Simulation summary

crystal & symmetry & functional & result \\
\hline
O3-LCO & - & HSE06 & calculated direct band gap 4.33 eV \\
Sn$_{2}$PdMn$_{5}$ & P4/mmm, no. 123 & r2SCAN & formation enthalpy -0.18 eV/atom \\
PbCdEu$_{2}$ & Fm$\bar{3}$m, no. 225 & r2SCAN & crystal density 8.37 g/cm^3; decomposition energy (negative if stable) -24 meV per atom; cohesive energy per atom 2.67 eV/atom; total DOS at the Fermi energy 0.40 per eV per atom \\
Os$_{2}$Hf Laves phase & - & r2SCAN & cell volume per atom 16.5 Å³ per atom \\
V$_{2}$Cl$_{5}$F & Fdd2, no. 43 & r2SCAN & crystal density 2.71 g/cm^3; cohesive energy per atom 3.98 eV/atom \\
DySI & Pmmn, no. 59 & r2SCAN & cell volume per atom 35.9 Å³ per atom \\
NiKAs & Pnma, no. 62 & r2SCAN & net magnetic moment μ 0.15 Bohr magnetons per atom \\
α-rubidium telluride & Pnma, no. 62 & r2SCAN+rVV10 & formation enthalpy -1.20 eV/atom \\